First-principles data

Al3InAsSb3 (Cm) was studied in rSCAN (remark: doubtful: it includes the strain energy of another functional's geometry), where its mixing energy relative to In4AsSb3 and Al4AsSb3 in the I-42m structure equals 3.161 meV atom⁻¹.